DFT results

LiYbAg₂SbP (space group P3m1, trigonal) (superlattice with 1/1 periodicity) was studied in PET-OMat-S (machine-learned potential), where its bulk elastic modulus equals 71 GPa.
Within DFT-PBEsol, cubic CaNbO₃ is found to have a bulk elastic modulus of 192 GPa.